the reaction RuCp2* + H* → Ru(Cp)* + CpH* on Ru(10-15) was studied in rev-vdW-DF2 (remark: this method missed its lab check; only an estimate, as no saddle converged), where its reaction barrier referenced to the separately adsorbed reactants equals 1.44 eV. Within RPBE//rev-vdW-DF2, the step in which adsorbed Al(CH3)3 and adsorbed ScI3 react to give adsorbed Al(CH3)3I and adsorbed ScI2 on Al/Sc-terminated Al3Sc(111) (remark: the saddle is only one stage's, and another may be higher; DFT didn't follow the whole path; the top lies below the separated reactants or products) is found to have a reaction barrier referenced to the separately adsorbed reactants of 0.64 eV. the reaction MoCl5* + AlH3* → AlH3Cl* + MoCl4* on Mo(110) was studied in r2SCAN+rVV10//rev-vdW-DF2 (remark: the same calculation in rev-vdW-DF2 missed its lab check; only an estimate, as no saddle converged), where its reaction barrier referenced to the separately adsorbed reactants equals 0.63 eV. *CCCHCCHO + *O → *CCCHCCO + *OH on Cu(111) was studied in optB88-vdW//rev-vdW-DF2 (remark: the same calculation in rev-vdW-DF2 missed its lab check), where its reaction barrier referenced to the separately adsorbed reactants equals 1.32 eV. the reaction Co(acac)* + O* → Co(CH3C(O)CHC(CH2)O)* + OH* on Co(0001) (acac: acetylacetonate) was studied in optB88-vdW//rev-vdW-DF2 (remark: the same calculation in rev-vdW-DF2 missed its lab check; the barrier may be too low, as DFT didn't follow the whole path), where its reaction barrier referenced to the separately adsorbed reactants equals 1.03 eV. Within rev-vdW-DF2, the reaction hfac* + CH3OH* → Hhfac* + CH3O* on Ir(111) (Hhfac: hexafluoroacetylacetone (enol), hfac: hexafluoroacetylacetonate) (remark: this method missed its lab check; a lower minimum lies just before the saddle; the top lies below the separated reactants or products) is found to have a reaction barrier referenced to the separately adsorbed reactants of 0.01 eV. the reaction W(Cp)* + O* → W(cyclo[CCHCHCHCH])* + OH* on W(110) was studied in optB88-vdW//rev-vdW-DF2 (remark: the same calculation in rev-vdW-DF2 missed its lab check), where its reaction barrier referenced to the separately adsorbed reactants equals 1.53 eV. the surface step H2* + F* → HF* + H* over Si/Ti-terminated Ti5Si3(0001) was studied in rev-vdW-DF2 (remark: this method missed its lab check; the program warned about an electronic state; a much lower path may exist), where its reaction barrier referenced to the separately adsorbed reactants equals 2.81 eV. Within optB88-vdW//rev-vdW-DF2, MoNF4* + H* → MoNF3* + HF* on the Mo/N-terminated β-Mo2N(001) surface (remark: the same calculation in rev-vdW-DF2 missed its lab check) is found to have a reaction barrier referenced to the separately adsorbed reactants of 1.60 eV. the reaction Ti(N(CH3)2)2(CH3)Cl* + H* → Ti(N(CH3)2)2Cl* + CH4* on Al-terminated γ-TiAl(110) was studied in r2SCAN+rVV10//rev-vdW-DF2 (remark: the same calculation in rev-vdW-DF2 missed its lab check; the slab's lower magnetic state isn't used), where its reaction barrier referenced to the separately adsorbed reactants equals 1.38 eV. Within RPBE//rev-vdW-DF2, the reaction Rh(CH2CHCH2)(CO)2* + H* → Rh(CO)2* + CH3CHCH2* on Si-terminated MnP-type RhSi(011) (axes b < a < c) (remark: only an estimate, as no saddle converged) is found to have a reaction barrier referenced to the separately adsorbed reactants of 0.28 eV. the reaction Ta(CH3O)* + H* → Ta* + CH3OH* on Al-terminated Al3Ta(110) was studied in rev-vdW-DF2 (remark: this method missed its lab check; only an estimate, as no saddle converged), where its reaction barrier referenced to the separately adsorbed reactants equals 1.83 eV.